Task: estimate the DFT-r2SCAN result for Ti2Ir2PtZn [Cmmm].
Answer: mass density 13.99 g cm⁻³, signed distance to the hull of all other phases (positive above) 84 meV atom⁻¹, E_coh 5.93 eV/atom and D(E_F) 0.69 per eV per atom

Task: estimate the DFT-r2SCAN result for Pd5Cu2Ge [Pbam].
Answer: modulus of rigidity 47 GPa and Young's modulus 130 GPa

Q: What does DFT-HSE06 give for monoclinic K2ZnB2O5 [C2/c]?
A: The theoretical minimum direct band gap is 5.49 eV.

Task: estimate the DFT-HSE06 result for cubic Ba2IrTaO6 [Fm-3m].
Answer: theoretical minimum direct band gap 3.30 eV and mass density 9.32 g cm⁻³